Computed values

revTPSS predicts that a neutral As monovacancy (VAs) in cristobalite-type BAsO$_4$ (space group I$\bar{4}$, no. 82) (30 atoms/cell) has a net spin magnetic moment per cell of 1 μ_B and a maximum spin magnetic moment on a single atom of 0.190 μ_B.